amorphous In-Ga-Zn oxide (In:Ga:Zn = 2:1:3), O atom (bonded to 2 In and 2 Zn at 1.96 to 2.51 Å), defect-free, quenched sample 2 by r2SCAN with semicore states (remark: such values missed their lab check; a learned potential made the glass; the sign means little, as η is near 1) => ¹⁷O QCC (C_Q) 3.10 MHz
gaseous FeCpH(CO)2⁺, doublet, cation of: dicarbonyl(cyclopentadienyl)hydridoiron by PBE0-D3(BJ)//ωB97X-D3(BJ) => change in electronic energy from doublet to quartet 0.20 eV
clean Si(001)-2×1 with rebonded SB steps, reaction AsH3(g) → AsH2* + H* (dissociative adsorption) at two neighbouring rebonded atoms at a step's foot (bare Si and bare Si), 4.73 nm² cell by transition-state theory on rev-vdW-DF2//r2SCAN+rVV10 (remark: r2SCAN+rVV10 missed its lab check on barriers; the steps were kept buckled, though a level form with spins is lower in some methods) => common logarithm of the rate constant in s⁻¹ for the adsorbed reactant to cross the barrier at 800 °C 11.7, common logarithm of the rate constant in s⁻¹ for the adsorbed reactant to cross the barrier at 1000 °C 11.8
formation of the neutral complex [Cu(C3H2O4)(H2O)3] from [Cu(H2O)6]²⁺ and C3H2O4²⁻ with release of 3 H2O in aqueous solution, ligand, in any protonation state: malonate by PBE0-D3(BJ)/SMD//B3LYP-D4 with 12 explicit outer waters (remark: the same calculation in ωB97M-V/SMD missed its lab check; the method's mean absolute error on like measurements is 2.2 log units) => common logarithm of the equilibrium binding constant at 25 °C 11.7
unimolecular decomposition of SiOF(OH)(g) to SiF(OH)(g) and O(g) by B2GP-PLYP-D3(BJ)//ωB97X-D3(BJ) (remark: not checked against measurements) => bond dissociation energy at 0 K 5.48 eV
the gas-phase dissociative electron attachment e⁻ + GaCl3(NCMe) → GaCl2(NCMe) + Cl⁻, NCMe: acetonitrile by PBE0-D3(BJ)//ωB97X-D3(BJ) (remark: not checked against measurements) => thermochemical threshold Eth(0 K) 0.85 eV
amorphous multicomponent oxide with In, Ga and Zn cations in a mole ratio of 3:1:2, Zn atom (neighbours O at 1.96, 1.97 and 1.99 Å; H at 1.70 Å; nearest metal Ga at 2.98 Å; 1.7 Å from the defect) at an O vacancy holding two H (charge +2; as one H on metal and a hydroxyl; the missing O was bonded to 1 In, 1 Ga and 2 Zn; nearest metals Zn at 1.7 Å, Ga at 2.0 Å, Zn at 2.1 Å, In at 3.0 Å and Ga at 3.4 Å) by HSE06 on r2SCAN geometries (remark: such values missed their lab check; a learned potential made the glass; includes a lasting rearrangement of the glass) => ⁶⁷Zn quadrupole coupling C_Q (eQV_zz/h) -5.6 MHz, asymmetry parameter η of the electric field gradient tensor 0.62
zinc-blende InAs [F-43m], Te on As's site, charge +1, no free-carrier scattering, 1e20 defects/cm³ by PBEsol (partly with r2SCAN force constants) + T-matrix and Boltzmann transport (remark: the same calculation in r2SCAN missed its lab check on dopants that give free carriers; the defect's scattering is probably a little low; the host's gap nearly or wholly closes in this functional) => lattice thermal conductivity κL at 300 K for a boundary mean free path of 20 nm 2.82 W m⁻¹ K⁻¹, lattice thermal conductivity κL at 300 K for a boundary mean free path of 100 nm 5.63 W m⁻¹ K⁻¹, lattice thermal conductivity κL at 300 K for a boundary mean free path of 1000 nm 10.3 W m⁻¹ K⁻¹
aqueous conversion of [Ge(HO2)(OH)5]²⁻ (octahedral, singlet, ligand bound by 1 O, protonated at O) to [Ge(O2)(OH)4]²⁻ (trigonal bipyramidal, singlet, ligand bound by 1 O), balanced by liquid water; ligand, in any protonation state: peroxide by PBE0-D3(BJ)/SMD//B3LYP-D4 with no outer waters (remark: not checked against measurements) => standard free energy change ΔG° at 25 °C 17.4 kJ mol⁻¹
reaction SiCH2CHCH2* → CH2CHCH2* + Si* on Si-terminated MnP-type RhSi(011) (axes b < a < c) by rev-vdW-DF2 (remark: this method missed its lab check; no saddle was found on the path) => maximum energy along the proposed reaction path, relative to the adsorbed reactant 0.28 eV
gaseous ZrI4, name: zirconium tetraiodide by ωB97X-D3(BJ) => distance from central Zr to ligand I 2.636 Å, smallest I–Zr–I valence angle 109 degrees, widest angle at zirconium between two Zr–I bonds 110 degrees
bcc Mo, V_Mo-Ta_Mo associate, in the lowest form on its migration path by r²SCAN (remark: a rival form or path lies close; the same calculation in PBEsol missed its lab check) => V_rel -3.5 Å³
otherwise H-passivated Si(001)-2×1 surface, reaction Ge2H6(g) → Ge2H5* + H* (dissociative adsorption; Ge2H5 goes to the Ge atom and H to the Si atom) at the two atoms of one dimer (bare Si and bare Ge), 2.36 nm² cell by transition-state theory on HSE06-D3(BJ)//r2SCAN+rVV10 (remark: r2SCAN+rVV10 missed its lab check on barriers) => log10 r (r in s⁻¹ per free site), from the gas phase at 1 Torr and 400 °C 3.9, log10 r (r in s⁻¹ per free site), from the gas phase at 1 Torr and 600 °C 3.4, log10 r (r in s⁻¹ per free site), from the gas phase at 1 Torr and 800 °C 3.1, log10 r (r in s⁻¹ per free site), from the gas phase at 1 Torr and 1000 °C 2.9, common logarithm of the rate constant in s⁻¹ for the adsorbed reactant to cross the barrier at 400 °C 10.1, common logarithm of the rate constant in s⁻¹ for the adsorbed reactant to cross the barrier at 600 °C 10.6
Σ27 (115)[1-10] symmetric tilt grain boundary in diamond-cubic C by HSE06 (remark: not checked against measurements; a lower structure may exist) => separation work 8.36 J/m2
ferroelectric orthorhombic HfO2, C_O-C_O associate, in its lowest form at each charge by r²SCAN (remark: not checked against measurements) => (+1/0) CTL above the VBM 2.70 eV, dε(+1/0)/dP, referenced to the VBM -3 meV/GPa, shift per unit pressure of the (+1/0) trap depth measured from the conduction band edge, EC − ET 15 meV/GPa
neutral Si–N hydrolysis of SiF3-NH2 (Si3N4 cluster model) in water, 3 further explicit waters, in pure water, associative path by PBE0-D3(BJ)/SMD//B3LYP-D4 (remark: this method missed its lab check) => ΔG of the reactant complex vs. separated reactants (25 °C) 19.5 kJ mol⁻¹, free-energy difference at 25 °C (first intermediate, an adduct, minus separated reactants) 7.8 kJ mol⁻¹, G(INT2, adduct) − G(separated reactants) at 25 °C 10.8 kJ mol⁻¹, Gibbs energy ΔG at 25 °C of the third intermediate (an adduct) referenced to infinitely separated reactants -46.5 kJ mol⁻¹, Gibbs free energy of the fourth transition state (Si-N bond cleavage) relative to the separated reactants at 25 °C -6.8 kJ mol⁻¹, ΔGPC relative to isolated reactants (T = 25 °C) -78.7 kJ mol⁻¹